Formula & Symmetry & Theory & Result \\
\hline
Ba$_{4}$NiZn$_{3}$ & Pmm2 & r²SCAN & V$_{zz}$(Ni) 2.73 ×10²¹ V/m²; Ni-site field-gradient asymmetry parameter 0.79; magnitude of the Ni quadrupole coupling constant 10.7 MHz; highest NQR transition frequency for Ni 5.87 MHz \\
AgCuHg$_{2}$F$_{8}$ & P-1 & r²SCAN & electron effective mass m$_{n}$* (density of states) 2.2 m₀; effective density of states in the conduction band at 300 K 8.1e+19 per cm³; energy offset of the next same-spin conduction band 2.85 eV; energy separation to the opposite-spin conduction band minimum 0.98 eV; hole mass 7.3 m₀; m*$_{DOS}$,h 7.0 m₀ \\